compound	symmetry	method	remark	ΔE_mix vs. Fmm2 ZrSi3O8 and Fmm2 ZrSn3O8 [meV/atom]
ZrSnSi2O8	Cm	RPBE	doubtful: it includes the strain energy of another functional's geometry	-8.305
ZrSn2SiO8	#8	PBE	doubtful: the cell and its end members may not have kept one structure	8.226